Computed values

- As_2O≡Ga• centre near the interface of Al2O3 on cation-terminated In0.5Ga0.5As(001), 0.5 Å into the In0.5Ga0.5As from interface 2, the lower cation-terminated (001) face of In0.5Ga0.5As against Al2O3, total charge 0, reaction: Ga-H + NH3 → Ga-NH2 + H2: RPBE (remark: one path at one site in one model; not checked against measurements) E(initial) w.r.t. isolated passivated site (q = 0) + gas-phase NH3 0.53 eV, energy at the top of the reaction barrier, taking the isolated uncharged passivated site plus NH3 in vacuum as zero 1.82 eV, final-state energy E_FS measured from the neutral passivated site and gas-phase NH3 at infinite separation 0.62 eV
- near-interface Si dangling bond (back bonds: 2 Si, 1 O) in Al2O3 on Si(001), 0.6 Å into the Si from interface 1, the upper (001) face of Si against Al2O3, total charge 0, reaction: Si-H + NH3 → Si-NH2 + H2: RPBE (remark: one path at one site in one model; the bonds that change differ from those named; not checked against measurements) E(initial) w.r.t. isolated passivated site (q = 0) + gas-phase NH3 1.03 eV, energy at the top of the reaction barrier, taking the isolated uncharged passivated site plus NH3 in vacuum as zero 1.91 eV